cubic BeSeO (P213) by MACE-MPA-0 (machine-learned potential) (remark: doubtful: the cell and its end members may not have kept one structure) => mixing energy relative to BeO2 and BeSe2 in the Pa-3 structure 69.14 meV per atom
cubic CsNa2Bi (Fm-3m), (110) slab, film thickness 8.6 Å by r²SCAN => valence band maximum below the vacuum level 2.8 eV
W2C, (11-20)-oriented slab, roughly 10 Å in thickness, outermost W sites occupied by Mo by optB88-vdW => average DOS within approximately ±0.2 eV of the Fermi level 0.637 states/eV per atom
Ti3C2N (C2/m), Hf substituting for Ti (site 2 of 2), 1 in 15 by TM (remark: doubtful: it includes the strain energy of another functional's geometry) => substitution energy E_sub 0.1 eV